{"formula": "4H-SiC", "sg": "P63mc", "case": "started as P63mc", "xc": "PBE+D3", "shear modulus (Hill average) [GPa]": 189.2, "Young's modulus (Hill average) [GPa]": 440.2, "elastic constant C11 [GPa]": 497.5, "elastic constant C12 [GPa]": 107.6, "elastic constant C13 [GPa]": 52.69, "lab value": "Young's modulus = 405 GPa (4-layer polytype, ceramic, mixed 4H/6H, powder with 3.36 wt% O, 3.15 g/cm3), C11 = 502 GPa (hexagonal (4H, 6H), single crystal, one value given for both 4H and 6H), C12 = 95 GPa (hexagonal (4H, 6H), single crystal, one value given for both 4H and 6H), C13 = 56 GPa (hexagonal (4H, 6H), single crystal, one value given for both 4H and 6H); SiC (phase not stated): shear modulus = 190 GPa (ceramic)"}
{"formula": "Ge1 Hf1 O7 Sc2", "sg": "No. 8", "xc": "r2SCAN", "mean electron mass [m_e]": 1.75}